vdW-DF-C09 predicts that NbTaS4 (space group R3m) (at 1.5 GPa) has a density of states within about 0.2 eV of the Fermi level of 0.799 states/eV per atom.

WC predicts that WTa (space group P2/m) (+1% strain applied along the [100] axis) has a density of states within about 0.2 eV of the Fermi level of 0.748 states/eV per atom.

DFT (PBE) predicts that NbWCN (space group P3m1) (+2.25% biaxial strain in the (0001) plane) has a density of states within about 0.2 eV of the Fermi level of 0.167 states/eV per atom, a mean Fermi velocity of 3.067 10⁵ m/s, an energy relative to the unstrained cell of 25.12 meV/atom and a mean in-plane stress, positive in tension of 16.00 GPa.

LAK predicts that Sn$_{2}$GeSi (space group R3m) has a density of states within about 0.2 eV of the Fermi level of 0.134 states/eV per atom.

DFT (r2SCAN) gives Al$_{2}$AsN (space group P-4m2) a density of states within about 0.2 eV of the Fermi level of 0.142 states/eV per atom.

DFT (PBE) predicts that CuNiTi (space group I4mm) has a density of states within about 0.2 eV of the Fermi level of 0.459 states/eV per atom and a mean Fermi velocity of 3.617 10⁵ m/s.

PBE+D3(BJ) predicts that ScTe$_{2}$Sb$_{3}$Se (space group R3m) (remark: doubtful) has a density of states within about 0.2 eV of the Fermi level of 0.166 states/eV per atom.

DFT (PBE) gives Hf2Ti2C3N (space group R3m) (+1.6% uniaxial strain along [1-100], other dimensions held) a density of states within about 0.2 eV of the Fermi level of 0.190 states/eV per atom, an energy relative to the unstrained cell of 4.189 meV/atom and a uniaxial stress, positive in tension of 7.489 GPa.

rVV10 predicts that NbWSe4 (space group P-6m2) (-1.5% uniaxial strain along [1-100]) has a density of states within about 0.2 eV of the Fermi level of 0.487 states/eV per atom, an energy relative to the unstrained cell of 2.200 meV/atom and a uniaxial stress, positive in tension of -2.090 GPa.

DFT (r2SCAN) gives MnCrS$_{2}$ (space group P4/mmm) a density of states within about 0.2 eV of the Fermi level of 0.289 states/eV per atom, a mean Fermi velocity of 5.289 10⁵ m/s, a spin polarisation near the Fermi level of 67.24 % and a largest spin moment on one atom of 4.480 μB.

LAK predicts that Ca2P (space group R-3m) (-1% biaxial strain in the (0001) plane) has a density of states within about 0.2 eV of the Fermi level of 0.434 states/eV per atom and a mean Fermi velocity of 3.930 10⁵ m/s.

PBE+D3(BJ) gives Ag3Sb (space group P-6m2) a density of states within about 0.2 eV of the Fermi level of 0.338 states/eV per atom and a mean Fermi velocity of 9.970 10⁵ m/s.

DFT (PBE) predicts that AlCo (space group C2/m) has a density of states within about 0.2 eV of the Fermi level of 0.690 states/eV per atom, a spin polarisation near the Fermi level of -24.77 % and a largest spin moment on one atom of 0.555 μB.

DFT (PBEsol) predicts that Fe4Co3Ni (space group Cmmm) (-1.5% biaxial strain in the (001) plane) has a density of states within about 0.2 eV of the Fermi level of 1.022 states/eV per atom, a spin polarisation near the Fermi level of -71.35 % and a largest spin moment on one atom of 2.657 μB.

DFT (r2SCAN) predicts that Nb$_{2}$Si$_{3}$C$_{5}$ (space group R3m) has a density of states within about 0.2 eV of the Fermi level of 0.198 states/eV per atom.

BLYP predicts that Al$_{2}$PtCo (space group P4/mmm) (in the unit cell of CoNiAl$_{2}$) has a density of states within about 0.2 eV of the Fermi level of 0.417 states/eV per atom, a mean Fermi velocity of 5.284 10⁵ m/s, a spin polarisation near the Fermi level of 1.96 % and a largest spin moment on one atom of 0.613 μB.

PBE+D3(BJ) predicts that WNbS$_{4}$ (space group Cm) has a density of states within about 0.2 eV of the Fermi level of 0.450 states/eV per atom.

DFT (PBEsol) predicts that Sn$_{2}$Cu$_{3}$Ni$_{3}$ (space group R-3m) has a density of states within about 0.2 eV of the Fermi level of 0.435 states/eV per atom.

DFT (PBEsol) gives Pt4GeSi (space group C2/m) (at 6 GPa) a density of states within about 0.2 eV of the Fermi level of 0.245 states/eV per atom.

DFT (PBEsol) predicts that Mg2Ni3Ga (space group R-3m) has a density of states within about 0.2 eV of the Fermi level of 0.472 states/eV per atom.

DFT (PBE) predicts that RhPtCu6 (space group P-6m2) has a density of states within about 0.2 eV of the Fermi level of 0.590 states/eV per atom.

r2SCAN+rVV10 gives SnZnTi$_{2}$ (space group Pmmm) (3 GPa) a density of states within about 0.2 eV of the Fermi level of 0.653 states/eV per atom and a mean Fermi velocity of 3.662 10⁵ m/s.

optB88-vdW predicts that Cs2HgInBr6 (space group P4/mmm) (remark: doubtful) has a density of states within about 0.2 eV of the Fermi level of 0.102 states/eV per atom.

LAK gives NiCo2Si6 (space group Immm) a density of states within about 0.2 eV of the Fermi level of 0.221 states/eV per atom.

rev-vdW-DF2 gives ZrHfSiGe (space group Pm) a density of states within about 0.2 eV of the Fermi level of 0.314 states/eV per atom.

PW91 gives Si (space group Pm-3m) (-1% biaxial strain in the (111) plane) a density of states within about 0.2 eV of the Fermi level of 0.417 states/eV per atom and a mean Fermi velocity of 12.95 10⁵ m/s.

DFT (PBE) predicts that Nb$_{2}$ZrN$_{3}$ (space group P-3m1) (in the unit cell of TiNb$_{2}$N$_{3}$) has a density of states within about 0.2 eV of the Fermi level of 0.383 states/eV per atom.

DFT (PBEsol) predicts that SnCu$_{6}$Ge (space group Pmm2) has a density of states within about 0.2 eV of the Fermi level of 0.258 states/eV per atom.

DFT-LDA predicts that AlCu$_{3}$ (space group P-3m1) (2 GPa) has a density of states within about 0.2 eV of the Fermi level of 0.278 states/eV per atom and a mean Fermi velocity of 7.692 10⁵ m/s.

PW91 predicts that Pt6TaGeSi (space group P-6) has a density of states within about 0.2 eV of the Fermi level of 0.389 states/eV per atom.

DFT (r2SCAN) predicts that PdCo (space group R-3m) (3 GPa) has a density of states within about 0.2 eV of the Fermi level of 0.977 states/eV per atom, a mean Fermi velocity of 3.943 10⁵ m/s, a spin polarisation near the Fermi level of -74.44 % and a largest spin moment on one atom of 2.052 μB. Measurements on PdCo (phase not stated) at ambient pressure find an ordered moment of 1.97 μB (for Co, neutron diffraction).

DFT (PBEsol) gives AlGaAs2 (space group P4/mmm) a density of states within about 0.2 eV of the Fermi level of 0.496 states/eV per atom, a mean Fermi velocity of 6.994 10⁵ m/s, a shear modulus (Hill average) of 22.66 GPa, a Young's modulus (Hill average) of 62.54 GPa, an elastic constant C11 of 122.3 GPa and an elastic constant C12 of 91.07 GPa.